DFT results

We ran DFT-r2SCAN on an O atom (bonded to 2 In and 2 Ga; 3.29 Å from the defect) at interstitial H (charge -1; as H on metal; nearest metals Ga at 1.8 Å, In at 2.0 Å, Ga at 2.9 Å, In at 2.9 Å and In at 3.0 Å) in InGaZnO4 with an amorphous structure (remark: such values missed their lab check; a learned potential made the glass; usually not the lowest form at this charge) and found that its ¹⁷O QCC (C_Q) is 1.61 MHz and its quadrupole asymmetry parameter η is 0.80.
We ran DFT-r2SCAN on an O atom (bonded to 2 In and 2 Ga at 1.90 to 2.34 Å) in amorphous In-Ga-Zn oxide (In:Ga:Zn = 4:2:3) (defect-free, quenched sample 4) (remark: such values missed their lab check; a learned potential made the glass) and found that its ¹⁷O QCC (C_Q) is 3.46 MHz and its quadrupole asymmetry parameter η is 0.34.
We ran DFT-r2SCAN on an O atom (bonded to 3 Ga; 2.58 Å from the defect) at interstitial H (charge -1; as H on metal; nearest metals Zn at 1.6 Å, Ga at 1.8 Å, Zn at 2.8 Å, Zn at 2.9 Å and Ga at 2.9 Å) in amorphous phase of In-Ga-Zn-O with 1:3:2 cation stoichiometry (remark: such values missed their lab check; a learned potential made the glass; usually not the lowest form at this charge) and found that its ¹⁷O QCC (C_Q) is 6.09 MHz and its quadrupole asymmetry parameter η is 0.06.
When an O atom (bonded to 1 In, 2 Ga and 1 Zn; 3.80 Å from the defect) at interstitial H (charge -1; as a hydroxyl; nearest metals Zn at 2.3 Å, Ga at 2.5 Å, In at 2.5 Å, Zn at 2.7 Å and Ga at 2.8 Å) in amorphous In-Ga-Zn oxide (In:Ga:Zn = 4:1:1) is calculated with HSE06 on r²SCAN geometries (remark: such values missed their lab check; a learned potential made the glass; it may ionize in a larger cell; metals trap two of the electrons, and in HSE06 such forms are almost never as stable as charge +1), the ¹⁷O QCC (C_Q) is -2.33 MHz.
When an O atom (bonded to 3 In and 1 Ga; to 2 In and 1 Ga without the defect; 2.81 Å from the defect) at an O vacancy holding two H (charge +2; as one H on metal and a hydroxyl; the missing O was bonded to 3 In and 1 Ga; nearest metals In at 2.1 Å, Ga at 2.1 Å, In at 2.4 Å, In at 2.6 Å and In at 3.3 Å) in amorphous In-Ga oxide (In:Ga = 2:1) is calculated with HSE06 on r²SCAN geometries (remark: such values missed their lab check; a learned potential made the glass), the ¹⁷O QCC (C_Q) is 4.50 MHz.
We ran HSE06 on r²SCAN geometries on an O atom (bonded to 3 In and 1 Zn; 3.40 Å from the defect) at an O vacancy holding one H (charge -1; as H on metal; the missing O was bonded to 1 Ga and 2 Zn; nearest metals In at 1.6 Å, In at 1.8 Å, Zn at 1.9 Å, Zn at 3.5 Å and In at 3.6 Å) in amorphous phase of In-Ga-Zn-O with 5:1:3 cation stoichiometry (remark: such values missed their lab check; a learned potential made the glass; it may ionize in a larger cell; metals trap two of the electrons, and in HSE06 such forms are almost never as stable as charge +1) and found that its ¹⁷O QCC (C_Q) is 1.80 MHz.
When an O atom (bonded to 1 In and 2 Ga; 2.75 Å from the defect) at an O vacancy holding one H (charge -1; as H on metal; the missing O was bonded to 1 In, 1 Ga and 2 Zn; nearest metals Zn at 1.9 Å, Ga at 1.9 Å, Zn at 2.4 Å, In at 3.2 Å and Ga at 3.4 Å) in amorphous phase of In-Ga-Zn-O with 3:1:2 cation stoichiometry is calculated with HSE06 on r²SCAN geometries (remark: such values missed their lab check; a learned potential made the glass; it may ionize in a larger cell; metals trap two of the electrons, and in HSE06 such forms are almost never as stable as charge +1), the ¹⁷O QCC (C_Q) is 6.49 MHz.
When an O atom (bonded to 2 In and 2 Zn; 2.83 Å from the defect) at interstitial H (charge +1; as a hydroxyl; nearest metals Zn at 2.5 Å, Zn at 2.6 Å, In at 2.6 Å, In at 2.6 Å and Zn at 2.8 Å) in amorphous InZnO_x (In/Zn = 1/2) is calculated with DFT-r2SCAN (remark: such values missed their lab check; a learned potential made the glass), the ¹⁷O QCC (C_Q) is 1.59 MHz and the quadrupole asymmetry parameter η is 0.12.